Q: What does DFT-HSE06 give for AgAlTiSe4 (I-4) (at the lattice parameters of AgAlSnSe4)?
A: The mean nearest-neighbour distance is 2.442 Å and the mean distance between the titanium site and the 4 closest atoms is 2.399 Å.

Q: What does DFT-r2SCAN give for Ti2SiCrC4 (P3m1) (at the lattice parameters of Ti2SiMoC4)?
A: The mean nearest-neighbour distance is 1.975 Å and the mean distance between the chromium site and the 4 closest atoms is 1.980 Å.

Q: What does DFT-PBEsol give for Re3Ge (I4/mmm) (at the lattice parameters of Mn3Ge)?
A: The mean nearest-neighbour distance is 2.533 Å and the mean distance between the rhenium site and the 12 closest atoms is 2.554 Å.

Q: What does DFT-PBEsol give for CrCo3 (I4/mmm) (+1% biaxial strain in the (001) plane, other dimensions held) (remark: doubtful)?
A: The mean nearest-neighbour distance is 2.448 Å, the minimum first-shell coordination distance d_min of Cr is 2.448 Å and the longest Cr bond length in the first coordination shell is 2.462 Å.